MgGeN2 in R3m, +1.6% biaxial strain in the (0001) plane, other dimensions held by MACE-MPA-0+D3(BJ) (machine-learned potential) => strain energy E_s 6.193 meV atom⁻¹, avg. in-plane stress (+ = tension) 4.918 GPa
4H-SiC in P63mc, +1.5% biaxial strain in the (0001) plane by GW (G₀W₀@PBEsol) => calculated E_gap 3.1 eV; vs experimental value: unstrained SiC (4H, P63mc): band gap = 3.27 eV (298 K)
δ-Ni2Al3 by vdW-DF-cx => mean density of states in a window of roughly ±0.2 eV centred on E_F 0.258 states/eV per atom
wurtzite boron phosphide in P6_3mc, (0001) in-plane biaxial strain of +0.5% by DFT-r2SCAN => lattice constant a 3.204 angstrom, cell parameter along the c axis 5.288 angstrom, density 2.952 g/cm3, avg. NN distance r_NN 1.965 angstrom, minimum first-shell distance around P 1.965 angstrom, maximum first-shell bond length around phosphorus 1.981 angstrom; vs experimental value: unstrained BP (sphalerite, F-43m): density = 2.9 g/cm³ (low-temperature form)